CoGaB₂O₆ (space group R-3) | DFT-PBEsol | cell length a: 4.513 Å | lattice constant c: 13.91 Å
Sn₃Ge₂SiN₈ (space group Cm), v_N⁰ (site 6 of 6), 28-atom cell, from the pure elements | DFT-r2SCAN | formation enthalpy: 1.78 eV
Sc₄Ga₂O, slab cut parallel to the (100) plane, about 8 Å thick (on the ordered crystal's own axes), with Y for the outermost Sc | DFT-r2SCAN | work function φ: 3.13 eV
CaMg₂Cu₂ (space group P-1) | MACE-MPA-0 (machine-learned potential) | bulk modulus B: 39 GPa